Q: What does DD-PBE0 on HSE06 geometries give for Cu on Zn's site next to N on O's site in wurtzite ZnO (P63mc) (charge +3, spin 1/2, about Cs symmetry, nucleus: Zn with 3 O at 1.91 Å, 3.16 Å from the atom with the most spin, mean of 2 alike) (remark: may be spin-contaminated)?
A: The quadrupole coupling eQVzz/h of ⁶⁷Zn is 53.3 MHz and the net spin on the atom (in its Voronoi cell) is 0.012 electrons.